{"compound": "NaCl-type ErS", "method": "DFT-r2SCAN", "interband imaginary permittivity ε″ at 3 eV": 1.3, "interband imaginary permittivity ε″ at 5 eV": 2.6}
{"compound": "ScZr9Al2", "space_group": "P4/mmm", "method": "DFT-r2SCAN", "remark": "metallic, and in good metals electrons carry most of the heat", "B/G ratio": 1.98, "speed of sound (longitudinal) [km/s]": 5.19, "transverse wave speed c_T [km/s]": 2.85, "Debye sound velocity v_D [km/s]": 3.18, "Θ_D [K]": 338, "minimum phonon thermal conductivity [W/(m K)]": 0.78}
{"compound": "AgHg2BS4", "space_group": "Pmn21", "method": "DFT-HSE06", "calculated minimum vertical gap between the valence and conduction bands [eV]": 1.64, "calculated band-gap energy (incl. SOC) [eV]": 1.63, "calculated smallest direct gap including spin–orbit coupling (SOC) [eV]": 1.63}
{"compound": "GdNi4B", "space_group": "P6/mmm", "method": "DFT-r2SCAN", "C11 [GPa]": 279, "C12 [GPa]": 108, "C13 [GPa]": 114, "C33 [GPa]": 314, "C44 [GPa]": 74.0}
{"compound": "Ta2MoMn", "space_group": "Pmma", "method": "DFT-r2SCAN", "C44 [GPa]": 79.9, "C55 [GPa]": 140, "C66 [GPa]": 92.4}
{"compound": "Y2Cu2SnGe", "space_group": "P3m1", "method": "DFT-r2SCAN", "mean atoms-in-molecules (AIM) basin volume for Y [Å3]": 15.7, "mean atoms-in-molecules (AIM) basin volume for Cu [Å3]": 17.9, "mean atoms-in-molecules (AIM) basin volume for Sn [Å3]": 28.6, "mean atoms-in-molecules (AIM) basin volume for Ge [Å3]": 25.1}
{"compound": "SrCaNiSi", "space_group": "R3m", "method": "r²SCAN+rVV10", "interband imaginary permittivity ε″ at 0.5 eV": 66, "interband imaginary permittivity ε″ at 0.75 eV": 29, "interband imaginary permittivity ε″ at 1 eV": 23, "interband imaginary permittivity ε″ at 1.25 eV": 10, "interband imaginary permittivity ε″ at 1.5 eV": 12, "interband imaginary permittivity ε″ at 2 eV": 6.9}
{"compound": "LaRhSi3", "space_group": "I4mm", "method": "DFT-r2SCAN", "spectral reflectance R(λ) at 450 nm [%]": 50, "spectral reflectance R(λ) at 550 nm [%]": 52, "spectral reflectance R(λ) at 633 nm [%]": 55, "spectral reflectance R(λ) at 650 nm [%]": 56}
{"compound": "ZrCo4Sn", "space_group": "F-43m", "method": "DFT-r2SCAN", "4d orbital population per Zr atom (occupied states)": 3.3, "Zr 4d-band center vs. E_F (occupied states) [eV]": -2.94, "3d orbital population per Co atom (occupied states)": 7.8, "Co 3d-band center vs. E_F (occupied states) [eV]": -2.66, "5s orbital population per Sn atom (occupied states)": 1.3, "Sn 5s-band center vs. E_F (occupied states) [eV]": -8.87}
{"compound": "Mg4Rh7Sb6", "space_group": "Im-3m", "method": "DFT-r2SCAN", "cell volume per atom [Å³/atom]": 18}
{"compound": "Tb3NS3", "space_group": "Pnma", "method": "DFT-r2SCAN", "minimum Tb–N interatomic distance [Å]": 2.18, "minimum Tb–S interatomic distance [Å]": 2.72}
{"compound": "LiAuI3", "space_group": "P-1", "method": "r²SCAN+rVV10", "enthalpy of formation [eV per atom]": -0.5}
{"compound": "Mn2AlC", "space_group": "P63/mmc", "method": "DFT-r2SCAN", "3d orbital population per Mn atom (occupied states)": 5.7, "Mn 3d-band center vs. E_F (occupied states) [eV]": -2.76, "3p orbital population per Al atom (occupied states)": 2.4, "Al 3p-band center vs. E_F (occupied states) [eV]": -3.79, "2p orbital population per C atom (occupied states)": 3.4, "C 2p-band center vs. E_F (occupied states) [eV]": -5.23}
{"compound": "Rb2CoI4", "space_group": "P21/m", "method": "r²SCAN+U+rVV10", "average QTAIM charge of Rb [e]": 0.84, "average QTAIM charge of Co [e]": 0.87, "average QTAIM charge of I [e]": -0.64}
{"compound": "Sr2AuAl4Si3", "space_group": "P-4m2", "method": "DFT-r2SCAN", "mean atoms-in-molecules (AIM) basin volume for Sr [Å3]": 18.8, "mean atoms-in-molecules (AIM) basin volume for Au [Å3]": 31.5, "mean atoms-in-molecules (AIM) basin volume for Al [Å3]": 10.4, "mean atoms-in-molecules (AIM) basin volume for Si [Å3]": 32.1}
{"compound": "YCuAl", "space_group": "Pnma", "method": "DFT-r2SCAN", "plasma energy [eV]": 3.34, "square root of the mean-square Fermi velocity [×10⁵ m/s]": 3.58, "resistivity–mean free path product (ρλ) [×10⁻¹⁶ Ω m²]": 17.0, "minimum plasma frequency [eV]": 2.79, "largest principal value of ω_p [eV]": 4.18, "ρ × λ (best axis) [×10⁻¹⁶ Ω m²]": 10.9}
{"compound": "Ba2AuIn", "space_group": "P21/m", "method": "DFT-r2SCAN", "5p orbital population per In atom (occupied states)": 3.2, "In 5p-band center vs. E_F (occupied states) [eV]": -1.35}
{"compound": "ZrNi6Zn5", "space_group": "P2/m", "method": "DFT-r2SCAN", "main component V_zz of the EFG tensor at Zr [×10²¹ V/m²]": -1.24, "η_Q(Zr)": 0.61, "Zr quadrupolar coupling constant C_Q (absolute value) [MHz]": 5.26, "highest nuclear quadrupole resonance frequency of zirconium [MHz]": 1.48}
{"compound": "UH8C14O6", "space_group": "C2/m", "method": "r²SCAN+rVV10", "average QTAIM charge of U [e]": 3.11, "average QTAIM charge of H [e]": 0.08, "average QTAIM charge of C [e]": 0.22, "average QTAIM charge of O [e]": -1.14}
{"compound": "Ti3Rh2Au", "space_group": "P4/mmm", "method": "DFT-r2SCAN", "3d orbital population per Ti atom (occupied states)": 2.8, "Ti 3d-band center vs. E_F (occupied states) [eV]": -2.28, "4d orbital population per Rh atom (occupied states)": 8.3, "Rh 4d-band center vs. E_F (occupied states) [eV]": -3.48, "5d orbital population per Au atom (occupied states)": 9.6, "Au 5d-band center vs. E_F (occupied states) [eV]": -5.33}
{"compound": "Na3Th2PaTe6", "space_group": "C2/m", "method": "r²SCAN+rVV10", "6d orbital population per Th atom (occupied states)": 2.7, "5f orbital population per Th atom (occupied states)": 0.5, "Th 5f-band center vs. E_F (occupied states) [eV]": -2.37, "6d orbital population per Pa atom (occupied states)": 2.6, "5f orbital population per Pa atom (occupied states)": 1.9, "Pa 5f-band center vs. E_F (occupied states) [eV]": -0.67}
{"compound": "CaNi2Fe(PO4)3", "space_group": "Imma", "method": "r²SCAN+U", "volume scaling exponent of the magnetic moment": 0.04, "bulk modulus [GPa]": 122}
{"compound": "LaCdTl", "space_group": "P63/mmc", "method": "DFT-r2SCAN", "interband imaginary permittivity ε″ at 0.5 eV": 64, "interband imaginary permittivity ε″ at 0.75 eV": 32, "interband imaginary permittivity ε″ at 1 eV": 32, "interband imaginary permittivity ε″ at 1.25 eV": 28, "interband imaginary permittivity ε″ at 1.5 eV": 25, "interband imaginary permittivity ε″ at 2 eV": 20}
{"compound": "Ir2ZrGe", "space_group": "Cmcm", "method": "DFT-r2SCAN", "ρλ product along the least favorable axis [×10⁻¹⁶ Ω m²]": 24.1}